1. HfO2/SiO2 on Si(001) (model 2), O atom (bonded to 2 Si at 1.63 to 1.67 Å with an angle of 130°; 3.3 Å from the defect's centre; 1.1 Å into the amorphous SiO2 from the Si/SiO2 interface at the channel's lower face) at a Si dangling bond (backed by three Si) (charge 0; spin moment 1 μB; 0.6 Å into the Si from the Si/SiO2 interface at the channel's lower face) in a stack: r2SCAN ΔSCF on HSE06 geometries (remark: atoms' shifts narrowly missed their lab check; one small model of the interface; the mean of any spin-split line) defect-induced shift in the O 1s binding energy of the same atom -0.02 eV
2. wurtzite zinc oxide, Ga_Zn-Li_Zn pair, charge 0, atom: O with 1 Ga at 1.84 Å, 2 Zn at 1.98 Å and 1 Li at 2.06 Å, 1.8 Å from the defect: HSE06 ΔSCF on r2SCAN geometries (remark: such values missed their lab check) O 1s binding energy shift with respect to the pristine bulk 0.21 eV
3. (001)Si/SiO2 structure (model no. 2), O atom (bonded to 2 Si at 1.61 to 1.62 Å with an angle of 144°; 2.0 Å into the amorphous SiO2 from the interface) in a stack: PBEsol ΔSCF on HSE06 geometries (remark: atoms' shifts narrowly missed their lab check; one small model of the interface) oxygen 1s binding energy minus its average over the interior of the amorphous SiO2 layer -0.02 eV, O 1s BE shift due to initial-state effects, relative to the average BE inside the a-SiO2 layer 0.13 eV, electronic relaxation contribution to the O 1s BE shift from the average over interior oxygen atoms of the amorphous SiO2 -0.15 eV
4. a-Al2O3 with OH coverage of 7.2 nm⁻², O atom (bonded to C, and to Al of the surface) of intact adsorbed hexafluoroacetylacetone (enol), at a coverage of 0.90/nm²: PBEsol ΔSCF on r2SCAN+rVV10 geometries (remark: not checked against measurements; one small patch, and a learned potential made the glass; the surface is metastable, as it has a lower form) core-level O 1s binding-energy shift (relative to O bonded to C in gaseous Hhfac) -1.29 eV
5. a-InGaZnO4, O atom (of a hydroxyl; neighbours Ga at 1.95 Å (which has 5 O), Zn at 2.03 Å (5 O), In at 2.26 Å (5 O); H at 1.009 Å; 1.01 Å from the defect) at an O vacancy holding two H (charge +2; as one H on metal and a hydroxyl; the missing O was bonded to 2 In, 1 Ga and 1 Zn; nearest metals Ga at 2.0 Å, In at 2.2 Å, Zn at 2.5 Å, In at 2.5 Å and Zn at 3.2 Å): r2SCAN ΔSCF (remark: a learned potential made the glass; without the cell's charged background, about 0.2 eV higher per unit of positive charge) XPS chemical shift ΔEb of the O 1s level relative to its mean in the defect-free film 1.37 eV
6. bare monoclinic-phase ZrO2 (-111) substrate, O atom (in C2H3O2; bonded to C, and to Zr of the surface; one of 2 alike) of reacted acetic acid (split into C2H3O2 (on Zr) and H (on O)), at a coverage of 0.75/nm²: HSE06 ΔSCF on r2SCAN+rVV10 geometries (remark: not checked against measurements; other products may be lower) O 1s core-level shift with respect to C-bound O in gaseous AcOH -1.09 eV
7. HfO2 on gallium-terminated (001) GaAs, O atom (bonded to 2 Hf at 1.90 to 1.98 Å with an angle of 146°; 2.2 Å into the amorphous HfO2 from the interface) in a stack: r2SCAN ΔSCF on HSE06 geometries (remark: atoms' shifts narrowly missed their lab check; one small model of the interface) oxygen 1s binding energy minus its average over the interior of the amorphous HfO2 layer -0.37 eV
8. amorphous In-Ga-Zn oxide (In:Ga:Zn = 2:3:1), O atom (neighbours Ga at 1.84 Å (which has 3 O), Ga at 1.89 Å (4 O), Ga at 2.04 Å (6 O); 2.95 Å from the defect) at an O vacancy holding one H (charge +1; as H on metal; the missing O was bonded to 1 In and 2 Ga; nearest metals Ga at 1.7 Å, In at 2.0 Å, Ga at 2.8 Å, Ga at 2.9 Å and Ga at 3.3 Å): LAK ΔSCF on r2SCAN geometries (remark: not checked against measurements; a learned potential made the glass; without the cell's charged background, about 0.2 eV higher per unit of positive charge) XPS chemical shift ΔEb of the O 1s level relative to its mean in the defect-free film 0.09 eV